DFT results

rutile TiO₂ with 1 Ti replaced by Ca and 2 by Ta in a supercell of 16 formula units, lowest arrangement found, stress-free, space group P1, the ideal rutile cell's axes a ≤ b by DFT (PBEsol) (remark: not checked against measurements; the rutile cell can't hold a distortion that may lower it) -> length of lattice vector a 4.642 Å, unit-cell edge length b 4.643 Å, c-axis lattice constant 2.994 Å, V/Z 32.27 Å3, largest absolute difference between a cell angle and 90° 0.4 deg
wurtzite GaN alloyed with Zn and Hf at 8.33% and 8.33% of the cation sites, respectively, (0001) film at 0% biaxial strain, one quasi-random Ga40Zn4Hf4N48 cell by r2SCAN meta-GGA (remark: not checked against measurements) -> unit-cell dimension a 3.227 Å, c-axis lattice parameter 5.203 Å
wurtzite AlN alloyed with Sr and Sn at 4.17% and 4.17% of the cation sites, respectively, stress-free, one quasi-random Al44Sr2Sn2N48 cell by DFT-LDA (remark: not checked against measurements) -> unit-cell dimension a 3.137 Å, c-axis lattice parameter 5.014 Å
aluminum- and gadolinium-doped Pca2_1 Hf₀.₅Zr₀.₅O₂ with the two dopants on 6.25% and 6.25% of the cation sites respectively and 3.12% of the O sites vacant for charge compensation, stress-free, one quasi-random Hf14Zr14Al2Gd2O62 cell by r2SCAN+rVV10 (remark: not checked against measurements) -> unit-cell dimension a 5.235 Å, cell parameter b 5.056 Å, c-axis lattice parameter 5.069 Å
hafnium-alloyed rutile TiO₂ containing 1 Hf in place of Ti per 8 formula units, (110) film clamped to the lattice of MoO2, space group Cm, the ideal rutile cell's axes a ≤ b by DFT (PBEsol) (remark: not checked against measurements; for one orientation of the dopants) -> length of lattice vector a 4.781 Å, unit-cell edge length b 4.781 Å, c-axis lattice constant 2.773 Å, V/Z 31.68 Å3, largest absolute difference between a cell angle and 90° 2.2 deg
vacancy-compensated Ti-doped zinc-blende Al₀.₇₅Sc₀.₂₅N (Ti on 12.5% and vacancies on 4.17% of cation sites), stress-free, one quasi-random Al28Sc12Ti6N48 cell by r2SCAN+rVV10 (remark: not checked against measurements) -> unit-cell dimension a 4.534 Å
Ti2SnC MAX phase (space group P63/mmc) by RPBE -> length of lattice vector a 3.1973 Å, c-axis lattice parameter 13.9156 Å [experimental value: a = 3.16, c = 13.67 Å (MAX phase)]
wurtzite-structure ZnO with 8.33% cation-site occupancy by gallium and 4.17% charge-compensating metal-site vacancies, stress-free, one quasi-random Zn42Ga4O48 cell by DFT (PBEsol) (remark: not checked against measurements) -> unit-cell dimension a 3.230 Å, c-axis lattice parameter 5.193 Å
wurtzite GaN with Zn on 12.5% of the cation sites and Si on 12.5% of the cation sites, stress-free, one quasi-random Ga36Zn6Si6N48 cell by HSE06 hybrid DFT (remark: not checked against measurements) -> unit-cell dimension a 3.164 Å, c-axis lattice parameter 5.147 Å
wurtzite ZnO alloyed with Na and Al at 8.33% and 8.33% of the cation sites, respectively, stress-free, one quasi-random Zn40Na4Al4O48 cell by DFT-LDA (remark: not checked against measurements) -> unit-cell dimension a 3.201 Å, c-axis lattice parameter 5.151 Å
NbS (space group P-6m2) by DFT (PBEsol) -> length of lattice vector a 3.2664 Å, c-axis lattice parameter 3.2846 Å [experimental value: a = 3.32, c = 3.23 Å (WC type, S-poor, in equilibrium with Nb, X-ray powder diffraction)]
SrTiO₃ (perovskite, 8 f.u. cell, 7 Ba in place of Sr), one quasi-random cell, stress-free, space group R3m, pseudocubic axes a ≤ b ≤ c by DFT-LDA (remark: not checked against measurements) -> length of lattice vector a 3.936 Å, unit-cell edge length b 3.936 Å, c-axis lattice constant 3.936 Å, V/Z 60.98 Å3, mean bridging-anion bond angle between neighbouring octahedra 174.5 deg, largest absolute difference between a cell angle and 90° 0.1 deg
wurtzite GaN alloyed with Zn and Si at 25% and 25% of the cation sites, respectively, stress-free, one quasi-random Ga24Zn12Si12N48 cell by HSE06 hybrid DFT (remark: not checked against measurements) -> unit-cell dimension a 3.142 Å, c-axis lattice parameter 5.102 Å
wurtzite AlN doped with 16.7% B on the cation sites, with the dopants aligned in continuous columns along the c axis, stress-free, Al40B8N48 cell by DFT-LDA (remark: not checked against measurements) -> unit-cell dimension a 3.006 Å, c-axis lattice parameter 4.787 Å
SrTiO₃-based perovskite alloy with 1 Y on the Sr sublattice and 1 Al on the Ti sublattice per 8 formula units, one quasi-random cell, stress-free, space group P1, pseudocubic axes a ≤ b ≤ c by DFT (PBEsol) (remark: not checked against measurements) -> length of lattice vector a 3.855 Å, unit-cell edge length b 3.865 Å, c-axis lattice constant 3.877 Å, V/Z 57.77 Å3, mean bridging-anion bond angle between neighbouring octahedra 165.4 deg, largest absolute difference between a cell angle and 90° 0.1 deg
polar orthorhombic ZrO₂ containing Sn on 3.12% of cation sites and uncompensated V_O on 3.12% of O sites, stress-free, one quasi-random Zr31SnO62 cell by DFT-LDA (remark: not checked against measurements) -> unit-cell dimension a 5.222 Å, cell parameter b 5.010 Å, c-axis lattice parameter 5.037 Å